Q: What does r2SCAN+rVV10//rev-vdW-DF2 give for the reaction C2H5* + O* → CH3CH* + OH* on W(110) (remark: not checked against measurements)?
A: The reaction energy (each species adsorbed separately) is 0.83 eV.

Q: What does rev-vdW-DF2//r2SCAN+rVV10 give for the reaction Ru(chd)(CO)3 → Ru(chd)(CO)2* + CO* (Ru(chd)(CO)3 = tricarbonyl(1,3-cyclohexadiene)ruthenium) at a full inhibitor layer of pyridine (bound by pyridine → pyridine*; 2.5 per nm²), less one molecule per cell, on bare Ru(0001) slab (1.57 nm² cell) (remark: not checked against measurements; other bonds change too)?
A: The reaction energy (from the separated reactants to the adsorbed products) is -3.92 eV.

Q: What does rev-vdW-DF2 give for CO2(a) → CO(a) + O(a) on the (110) face of CsCl-prototype RuSi terminated by both Ru and Si (remark: not checked against measurements)?
A: The reaction energy (each species adsorbed separately) is -1.07 eV.

Task: estimate the RPBE//rev-vdW-DF2 result for the surface reaction Ti(NH)I_ads → TiI_ads + NH_ads at the N/Ti-terminated (100) surface of TiN (remark: this method puts whole depositions too far uphill).
Answer: reaction energy (each species adsorbed separately) 2.22 eV

Q: What does optB88-vdW//rev-vdW-DF2 give for the reaction NiCl* → Ni* + Cl* on Ni(111) (remark: this method puts whole depositions too far uphill)?
A: The reaction energy (each species adsorbed separately) is 0.05 eV.

Q: What does ωB97M-V//r2SCAN+rVV10 give for the reaction O-SiH(NMe2)2* + O → O-SiH(NMe2)(NMeCH2)* + OH (hydrogen abstraction by a radical; following O-H* + SiH(NMe2)3 → O-SiH(NMe2)2* + HNMe2; the grafted Si is bonded to one O of the surface) on α-cristobalite SiO2(101) terminated by 4.9 non-geminal single silanol groups per nm² (1.63 nm² cell) (remark: not checked against measurements)?
A: The reaction energy (from the separated reactants to the separated products) is -0.43 eV and the reaction energy (from the separated reactants to the separated products, at the best site found) is -0.46 eV.

Q: What does r2SCAN+rVV10//rev-vdW-DF2 give for CH2CHCH2* dissociation to CH2CHCH* + H* at the (0001) surface of cobalt (remark: not checked against measurements)?
A: The reaction energy (each species adsorbed separately) is 0.09 eV.

Q: What does r2SCAN+rVV10//rev-vdW-DF2 give for the reaction CH3OH* → CH3* + OH* on Mo(321) (remark: not checked against measurements)?
A: The reaction energy (each species adsorbed separately) is -2.55 eV.

Task: estimate the HSE06-D3(BJ)//r2SCAN+rVV10 result for the reaction O-H* + Ru(chd)(CO)3 → O-Ru(CO)3(chd·H)* (Ru(chd)(CO)3 = tricarbonyl(1,3-cyclohexadiene)ruthenium) on hydroxylated m-ZrO2(-111) slab carrying 4.5 bridging OH per nm² (1.33 nm² cell) (remark: not checked against measurements).
Answer: reaction energy (from the separated reactants to the adsorbed products) -0.39 eV

Q: What does rev-vdW-DF2 give for the reaction CH2CHCCH2* + O* → CH2CCHCH* + OH* on the Ir(111) surface (remark: not checked against measurements)?
A: The reaction energy (each species adsorbed separately) is 0.31 eV.

Task: estimate the optB88-vdW//rev-vdW-DF2 result for the step in which adsorbed MoCl4 and adsorbed SiI3 react to give adsorbed MoCl3 and adsorbed SiClI3 on Si-terminated tetragonal MoSi2(112) (remark: this method puts whole depositions too far uphill; an adsorbate has partly split).
Answer: reaction energy (each species adsorbed separately) -1.61 eV

Task: estimate the RPBE//rev-vdW-DF2 result for the reaction Ti(C6H6)2* → Ti(C6H6)* + C6H6* on Si-terminated C54-TiSi2(111) precovered with 17.6 Si per nm² (1.82 nm² cell) (remark: this method puts whole depositions too far uphill; the surface itself rearranges; the layer rearranges into a lower form than its reference; an adsorbed state may be short-lived; the layer is metastable).
Answer: reaction energy (each species adsorbed separately) -1.27 eV

Q: What does rev-vdW-DF2//r2SCAN+rVV10 give for the reaction Ru(tmm)(CO)3 → Ru(tmm)(CO)2* + CO (Ru(tmm)(CO)3 = tricarbonyl(trimethylenemethane)ruthenium) on amorphous Si3N4 slab terminated by F (4.3 per nm²) and NH (4.3 per nm²) (1.16 nm² cell) (remark: not checked against measurements; its edge-sharing tetrahedra may be unusually reactive; one patch of a glass that a learned potential made; the slab has a lower form)?
A: The reaction energy (from the separated reactants to the adsorbed products) is 0.81 eV, the reaction energy (from the separated reactants to the separated products) is 0.98 eV and the desorption energy of the gaseous product is 0.17 eV.

Task: estimate the optB88-vdW//r2SCAN+rVV10 result for the reaction O-H* + TiCl4 → O-TiCl3* + HCl on OH-terminated amorphous TiO2 (4.1 OH nm⁻²) (1.46 nm² cell) (remark: not checked against measurements; one patch of a glass that a learned potential made).
Answer: reaction energy (from the separated reactants to the adsorbed products) -1.25 eV, reaction energy (from the separated reactants to the separated products) -0.76 eV and desorption energy of the gaseous product 0.49 eV

Q: What does r2SCAN on r2SCAN+rVV10 geometries give for the reaction B-N + HF → B-F + H-N of one molecule with one B-N bond in non-crystalline sp² BN (at one 1.46 Å bond picked for a low transition state, with the attacked B bonded to 3 N, and the leaving N to 3 B at angles of 95° and 139° to the bond) (remark: the same calculation in r2SCAN+rVV10 missed its lab check on reaction energies; the glass is a bond-switching model; other bonds change too)?
A: The reaction energy (from the free gas and the empty glass, negative if favourable) is -2.15 eV.

Task: estimate the rev-vdW-DF2//r2SCAN+rVV10 result for the reaction O-H* + Hf(NMe2)4 → O-Hf(NMe2)3* + HNMe2 (Hf(NMe2)4 = tetrakis(dimethylamido)hafnium) at a full inhibitor layer of pyrrole (bound by pyrrole + OH* → C4H4N* + H2O; 3.3 per nm²), less one molecule per cell, on amorphous HfO2 with 6.7 OH per nm² (1.19 nm² cell) (remark: not checked against measurements; one patch of a glass that a learned potential made).
Answer: reaction energy (from the separated reactants to the adsorbed products) -2.01 eV and reaction energy (from the separated reactants to the separated products) -0.77 eV